With SevenNet-0 (machine-learned potential), we obtain for MgCdAl₄O₈ (F4̄3m) (-3% biaxial strain in the (001) plane) an E_strain of 10.93 meV per atom and a mean in-plane stress σ_∥ (positive = tensile) of -5.886 GPa.

With PBEsol, we obtain for a sheet of HgGeTe2 (+2.4% biaxial strain in its plane) an E_strain of 3.765 meV per atom and a mean normal membrane stress (tension positive) of 0.746 N/m.

Calculations on MnFe2Pd4Pt5 (Pmm2) with PBEsol yield a lattice parameter a of 3.842 Å, a lattice parameter b of 3.851 Å, a lattice parameter c of 11.56 Å, a mass density of 15.22 g cm⁻³, a mean NN distance of 2.703 Å and a distance from palladium to the closest atom in its first coordination shell of 2.702 Å.

With PBE, we obtain for Li₁₃Ge₅ (P3̄m1) (remark: doubtful: it includes the strain energy of another functional's geometry) a ΔH_f of -0.4 eV per atom.

Calculations on V₂TaNbO₈ (Imm2) (spins alternating (001) planes) with PBEsol yield a V/N of 11 Å^3/atom.

With PBE, we obtain for TiSiO₄ (C2) a ΔH_f of -2.9 eV per atom.

Calculations on Co₂NiAg (F4̄3m) (at 10 GPa) with SevenNet-0 (machine-learned potential) yield a V/N of 12 Å^3/atom.

Calculations on Zn2SSe (P3m1) with Stillinger-Weber (force field) yield a V/N of 21 Å^3/atom.